At the DFT-HSE06 level, Pd2AgCu3 [P4/mmm] shows an electronic DOS in a window of about ±0.2 eV centered on the Fermi energy of 0.168 states/eV per atom.
According to DFT-HSE06, Zr2Ni4GaSb [P-3m1] has an electronic DOS in a window of about ±0.2 eV centered on the Fermi energy of 0.402 states/eV per atom.
At the DFT-r2SCAN level, Pd8SnSb2 (1 0 0) [C2/m] (thickness t = 13.8 Å) shows an electronic DOS in a window of about ±0.2 eV centered on the Fermi energy of 0.407 states/eV per atom.
At the DFT-r2SCAN level, TaAu2Cu (1 1 0) [P4mm] (thickness t = 6.1 Å) shows an electronic DOS in a window of about ±0.2 eV centered on the Fermi energy of 0.637 states/eV per atom.
At the DFT-PBEsol level, Ca3InGa [Cmcm] shows an electronic DOS in a window of about ±0.2 eV centered on the Fermi energy of 0.533 states/eV per atom.
According to DFT-PBEsol, the (100) surface of TiNb2 [I4/mmm] (11.4 Å film) has an electronic DOS in a window of about ±0.2 eV centered on the Fermi energy of 1.212 states/eV per atom.
According to r²SCAN+SOC, TaVSi (0 0 1) [Pnma] (thickness t = 3.9 Å) has an electronic DOS in a window of about ±0.2 eV centered on the Fermi energy of 0.648 states/eV per atom.
According to DFT-PBEsol, SrZn2Ge2 (1 0 0) [P4/nmm] (thickness t = 4.3 Å) (remark: doubtful) has an electronic DOS in a window of about ±0.2 eV centered on the Fermi energy of 0.558 states/eV per atom.
According to MGGAC, SrRhGe3 (1 0 0) [I4mm] (thickness t = 4.4 Å) has an electronic DOS in a window of about ±0.2 eV centered on the Fermi energy of 0.570 states/eV per atom.
According to DFT-r2SCAN, La3Au4Sn2 [C2/m] has an electronic DOS in a window of about ±0.2 eV centered on the Fermi energy of 0.306 states/eV per atom.
According to DFT-HSE06, Pt3Sb2 (0 1 0) [Ibam] (thickness t = 11.0 Å) has an electronic DOS in a window of about ±0.2 eV centered on the Fermi energy of 0.399 states/eV per atom.
At the DFT-r2SCAN level, the (001) surface of NiSb2 [Pa-3] (12.4 Å film) shows an electronic DOS in a window of about ±0.2 eV centered on the Fermi energy of 0.361 states/eV per atom.
According to DFT-PBEsol, TiTaGe (0 0 1) [I4/mmm] (thickness t = 21.2 Å) has an electronic DOS in a window of about ±0.2 eV centered on the Fermi energy of 0.690 states/eV per atom.
At the DFT-HSE06 level, Sr2Mg6Zn3 (10-10) [P-62m] (thickness t = 22.1 Å) (remark: doubtful) shows an electronic DOS in a window of about ±0.2 eV centered on the Fermi energy of 0.509 states/eV per atom.
At the SCAN+rVV10 level, Ca3ZnAl3Sn2 (10-10) [P-62m] (thickness t = 18.8 Å) shows an electronic DOS in a window of about ±0.2 eV centered on the Fermi energy of 0.401 states/eV per atom.
At the r²SCAN+SOC level, Nb3WC4 (11-20) [R-3m] (thickness t = 4.7 Å) shows an electronic DOS in a window of about ±0.2 eV centered on the Fermi energy of 0.534 states/eV per atom.
At the DFT-r2SCAN level, Ba2Au [I4/mcm] shows an electronic DOS in a window of about ±0.2 eV centered on the Fermi energy of 0.968 states/eV per atom.
According to DFT-r2SCAN, Pd3AuCu [C2/c] has an electronic DOS in a window of about ±0.2 eV centered on the Fermi energy of 0.959 states/eV per atom.
At the DFT-r2SCAN level, MnCo5 (1 1 0) [P4/mmm] (thickness t = 6.9 Å) (remark: doubtful) shows an electronic DOS in a window of about ±0.2 eV centered on the Fermi energy of 0.665 states/eV per atom.
According to DFT-PBEsol, Ti3Co2 (1 1 0) [P4/mmm] (thickness t = 8.3 Å) (remark: doubtful: two programs disagree under PBEsol) has an electronic DOS in a window of about ±0.2 eV centered on the Fermi energy of 0.971 states/eV per atom and a highest spin moment of any atom of 0.000 μ_B.
According to mTASK, Mg5Pt2 (0 0 1) [C2/c] (thickness t = 11.2 Å) has an electronic DOS in a window of about ±0.2 eV centered on the Fermi energy of 0.351 states/eV per atom.
According to EV93, Ni3Sb (1 0 0) [I4/mmm] (thickness t = 9.2 Å) has an electronic DOS in a window of about ±0.2 eV centered on the Fermi energy of 1.204 states/eV per atom.
At the DFT-r2SCAN level, Hf3C2 (11-20) [R-3m] (thickness t = 8.2 Å) shows an electronic DOS in a window of about ±0.2 eV centered on the Fermi energy of 0.527 states/eV per atom.
According to DFT-PBEsol, Li3TbBi2 (11-20) [P-3m1] (thickness t = 9.2 Å) has an electronic DOS in a window of about ±0.2 eV centered on the Fermi energy of 1.247 states/eV per atom, a spin polarization around the Fermi energy of -89.48 % and a highest spin moment of any atom of 5.813 μ_B.
At the DFT (LDA) level, CsCuAs (0 1 0) [C2/m] (thickness t = 6.2 Å) shows an electronic DOS in a window of about ±0.2 eV centered on the Fermi energy of 0.732 states/eV per atom.
At the DFT-HSE06 level, Pd5Au2Sb (1 0 0) [I4/mmm] (thickness t = 4.1 Å) (remark: doubtful) shows an electronic DOS in a window of about ±0.2 eV centered on the Fermi energy of 0.374 states/eV per atom.
According to DFT-HSE06, SmScSi [I4/mmm] has an electronic DOS in a window of about ±0.2 eV centered on the Fermi energy of 0.260 states/eV per atom, a spin polarization around the Fermi energy of 56.32 % and a highest spin moment of any atom of 5.832 μ_B.
At the DFT-HSE06 level, the (11-20) surface of V4AuSiC2 [P-6m2] (5.8 Å film) shows an electronic DOS in a window of about ±0.2 eV centered on the Fermi energy of 0.530 states/eV per atom.
At the DFT-PBEsol level, the (110) surface of RhPt4 [I4/m] (8.7 Å film) shows an electronic DOS in a window of about ±0.2 eV centered on the Fermi energy of 1.731 states/eV per atom.
According to BEEF-vdW, a (001) film of Ag4Cu (about 11 Å thick ({103} on the underlying tetragonal axes), with Zn for the outermost Ag) has an electronic DOS in a window of about ±0.2 eV centered on the Fermi energy of 0.352 states/eV per atom.
At the DFT-HSE06 level, Sc5SiSe4 (1 0 0) [I4/m] (thickness t = 17.1 Å) shows an electronic DOS in a window of about ±0.2 eV centered on the Fermi energy of 0.341 states/eV per atom.
According to DFT-PBEsol, LaZn2GaGe (1 0 0) [Imm2] (thickness t = 8.5 Å) (remark: doubtful) has an electronic DOS in a window of about ±0.2 eV centered on the Fermi energy of 0.466 states/eV per atom.